First-principles data

Compound  System  Theory  Remark  Shift on doping of the fourth-lowest level into which the conduction band edge splits [eV]  CB-edge spectral weight in the fourth-lowest split level [%]
4H-SiC (P63mc) doped with lead to 3.0×10²¹ cm⁻³ (6.25% of the silicon sites)  periodic array of neutral dopants, site beside 4 C (hexagonal), at the undoped r2SCAN lattice, site symmetry 3m, no spin-orbit coupling  LAK on r²SCAN geometries  not checked against measurements; another form is close in energy, and other methods may prefer it  0.503  10
4H-SiC (P63mc) doped with oxygen to 3.0×10²¹ cm⁻³ (6.25% of the silicon sites)  periodic array of neutral dopants, site beside 4 C (quasi-cubic), at the undoped r2SCAN lattice, site symmetry m, no spin-orbit coupling  LAK on r²SCAN geometries  not checked against measurements; the structure may be peculiar to so small a cell; another form is close in energy, and other methods may prefer it  0.719  10